Formula  Symmetry  Method  Formation energy [eV per atom]
CaPd₂Si₂  I4/mmm  r²SCAN  -0.8
PbBi₂Se₄  R3̄m  r2SCAN+rVV10  -0.5
Ca₂PtO₄  Pbam  GGA-PBE  -2.0
CuCoF₆  P312  HSE  -1.8
Fe₂VSi  Fm3̄m  r²SCAN  -0.4
NiIn₂GaO₆  Amm2  r2SCAN+U  -1.7
BaPbHfO₄  Pnma  HSEsol  -2.7
K2RuSbO6  P23  r²SCAN  -1.6
Li₄Mn₂As₃  Imm2  r²SCAN  -0.7
NaMn₂AsSe  P4mm  r²SCAN  -0.8
CsTlAg2Se2  P4mm  r2SCAN+rVV10  -0.6
TiFe₂Ir  F4̄3m  r²SCAN  -0.4
BaSr₃SbI₅  P2/m  r2SCAN+rVV10  -1.8
LiSr₂AlO₄  Cmc2₁  GGA-PBE  -2.7
BeGeN₂  Pna2₁  HSE  -0.7
NaLiCrO₃  Fddd  r2SCAN+U  -2.1